Simulation summary

Formula; System; Method; Remark; Ni 2p3/2 chemical shift referenced to the substrate's own Ni 2p3/2 line [eV]
clean (010)-oriented NiSi surface (Pnma convention, b shorter than a and c); "surface Ni atom (bonded to H and 4 Si, and to Si of the adsorbate; 0.1 Å above the adsorbate-free surface's top heavy atom) beside reacted SiH3 (split into SiH2 (on Ni and Si) and H (on Si)), θ = 0.89 nm⁻²"; RPBE ΔSCF on r²SCAN+rVV10 geometries; "its lab check passed, but had no case like this; the thin slab distorts; the surface is metastable, as it has a lower form; other products may be lower"; -0.68